Computed values

Task: estimate the r2SCAN+rVV10 result for Cs2LiGaBi2 in Ibam.
Answer: conduction-band effective mass 0.60 m_0

Task: estimate the r2SCAN+rVV10 result for Tl$_{2}$TeBr$_{2}$Cl$_{4}$ in I4/m.
Answer: conduction-band effective mass 0.78 m_0

Task: estimate the r2SCAN result for CuNbS$_{2}$ in P6$_{3}$/mmc.
Answer: conduction-band effective mass 0.34 m_0

Q: What does r2SCAN+rVV10 give for C$_{14}$H$_{18}$F$_{4}$I$_{2}$N$_{2}$S$_{2}$ in P-1?
A: The conduction-band effective mass is 2.50 m_0.

Task: estimate the r2SCAN+rVV10 result for FrNaBr$_{2}$ in P4/nmm.
Answer: conduction-band effective mass 0.34 m_0

Task: estimate the r2SCAN result for Rb$_{2}$GeSi$_{3}$O$_{9}$ in P6$_{3}$/m.
Answer: conduction-band effective mass 0.46 m_0

Task: estimate the r2SCAN result for LaCrOS$_{2}$ in Pnma.
Answer: conduction-band effective mass 1.10 m_0

Q: What does r2SCAN give for β-KSiH$_{3}$?
A: The conduction-band effective mass is 0.76 m_0.